DFT results

| Crystal | Symmetry | Case | Theory | Isotropic HFCC for ¹³C [MHz] | ¹³C anisotropic hyperfine parameter b (A∥ = a + 2b) [MHz] | Spin density integrated over the atom's Voronoi cell [electrons] |
|---|---|---|---|---|---|---|
| 4H-SiC | P6$_3$mc, no. 186 | P$_{\mathrm{Si}}$–C$_{\mathrm{i}}$ pair, 4H polytype, charge +1, spin 1, on the hexagonal site of Si, about Cs symmetry, nucleus: C with 1 P at 1.82 Å and 3 Si at 1.92 to 1.94 Å, 3.3 Å from the atom with the most spin, mean of 2 alike | PBEsol on HSE06 geometries | 17.2 | 1.72 | 0.034 |